First-principles data

We ran optB88-vdW//rev-vdW-DF2 on Mo(CH2CHCH2)Cp(CO)2 adsorbed on Mo(321) precovered with 10.8 NH per nm² (1.67 nm² cell) (remark: the same calculation in rev-vdW-DF2 missed its lab check on clean surfaces; an adsorbed state may be short-lived; it may split as it lands) and found that its chemisorption or physisorption energy (negative if bound) is -0.86 eV.
When tungsten interstitial in amorphous HfO2 (+5 charge state, Fermi level at the middle of the gap, averaged over supercells using the most stable site in each) is calculated with DD-PBE0 on r2SCAN geometries (remark: not checked against measurements; a learned potential made the glass), the dissolution energy with respect to a free W atom is -7.13 eV.
When an O vacancy near the interface of SiO2 on the polar faces of GaN (1.4 Å into the amorphous SiO2 from interface 2, the N face, (000-1), of GaN against SiO2) is calculated with TASK (remark: one site in one model; a metastable level in HSE06; the same calculation in HSE06 missed its lab check), the defect transition level (+1/0) above E_V of GaN is 0.87 eV.
We ran r2SCAN+rVV10 on the reaction O-H* + O-B(OH)2* → (O)2B(OH)* + H2O (condensation; following O-H* + BCl3 → O-BCl2* + HCl and then O-BCl2* + H2O → O-BCl(OH)* + HCl and then O-BCl(OH)* + H2O → O-B(OH)2* + HCl; the grafted B is bonded to one O of the surface) on hydroxylated α-Al2O3(0001), with 15.3 bridging OH per nm² (1.37 nm² supercell) and found that its product bond length r(B–O) for the newly formed bond is 1.36 Å.